Simulation summary

We ran optPBE-vdW on trigonal RbZnInCl₆ (P312, no. 149) and found that its ΔEf is -1.5 eV per atom.
We ran DFT (LDA) on tetragonal In₂HfBr₅I (I4mm, no. 107) (remark: doubtful: it includes the strain energy of another functional's geometry) and found that its ΔEf is -1.3 eV per atom.
We ran DFT-PBEsol on rhombohedral Sc₄IrNi₂Zn (R3̄m, no. 166) and found that its ΔEf is -0.6 eV per atom.
We ran DFT-PBEsol on orthorhombic Zr₃VO (Cmcm, no. 63) (moments aligned ferromagnetically) and found that its ΔEf is -1.1 eV per atom.
When monoclinic Rb₃NaAu₂As₂ (Pm, no. 6) is calculated with r2SCAN+D3(BJ) (remark: doubtful: it includes the strain energy of another functional's geometry), the ΔEf is -0.6 eV per atom.
We ran DFT (r2SCAN) on trigonal Rh₂Al₃ (P3̄m1, no. 164) and found that its ΔEf is -0.9 eV per atom.
When tetragonal Fe₄Co₅ (I4/mmm, no. 139) is calculated with hybrid DFT (HSE06), the ΔEf is -0.3 eV per atom.
We ran MACE-MPA-0 (machine-learned potential) on hexagonal Zr₃PtGa₅ (P6̄2m, no. 189) and found that its ΔEf is -0.7 eV per atom.